Computed values

AgAu4 (space group I4/m) by r2SCAN → average imaginary part of the interband relative permittivity (800–2500 nm) 17